When a sheet of Zr4SSeTe6 is calculated with PBE, the N(E) within ~0.2 eV of EF is 0.230 states/eV per atom.
When In2ZnSiO6 in P4/mmm is calculated with r²SCAN (remark: without LO-TO splitting), the highest optical phonon frequency at Γ is 865 1/cm.
We ran PBEsol+SOC on wurtzite MgS in P63mc and found that its theoretical Eg^dir is 3.306 eV.
When MoCu2Na2O6 in C2 is calculated with PBEsol, the Mo-site bond length averaged over the 6 nearest neighbours is 1.935 Å.
We ran PBE on Nb2ScCsO7 in P4/mmm (remark: doubtful: it includes the strain energy of another functional's geometry) and found that its formation energy is -2.56 eV per atom.
We ran PBEsol on Fe12Pt3Pd in I4/mmm (-1% uniaxial strain along [001]) and found that its net magnetic moment μ is 2.01 μB/atom.
When Mg4Te3Se in P-43m is calculated with PBEsol, the directionally averaged hole effective mass (harmonic mean) is 0.416 m_0.
When Sn4ZnMgO10 in Amm2 (+2% biaxial strain parallel to (001), zero out-of-plane strain) is calculated with PET-OMat-S (machine-learned potential), the strain-induced change in total energy is 9.657 meV atom⁻¹ and the average in-plane stress (tensile positive) is 5.403 GPa.
When Al2GaInO6 in R3 (pressurized to 2.5 GPa) is calculated with PBEsol, the ΔV/V0 is -1.168 %.
When WVTiGe6 in P2 (+2.4% uniaxial strain parallel to [010]) is calculated with MACE-MPA-0 (machine-learned potential), the volume per atom is 15.5 A^3/atom.
When Co4Pd2PtMn in Pmmm is calculated with MACE-MPA-0 (machine-learned potential), the volume per atom is 13.2 A^3/atom.
When CaBAs in C2/m (-3.6% biaxial strain in the (001) plane) is calculated with AM05, the N(E) within ~0.2 eV of EF is 0.666 states/eV per atom.
When Hf4Se5Te3 in Cm (Cm chemical order, 46% hetero-pairs) is calculated with optB88-vdW, the theoretical energy gap is 0.00 eV.
We ran PBE on Rh2ZnO4 spinel (+2% biaxial strain parallel to (001), zero out-of-plane strain) and found that its strain-induced change in total energy is 9.869 meV atom⁻¹ and its average in-plane stress (tensile positive) is 7.038 GPa.
We ran r2SCAN+D3(BJ) on AgLi2Cl3 in Immm (biaxial ε∥ = +1.6%, (100) plane) and found that its theoretical Eg^dir is 4.160 eV.
We ran revTPSS on AlLi3 in I4/mmm (remark: doubtful: it includes the strain energy of another functional's geometry) and found that its formation energy is -0.07 eV per atom.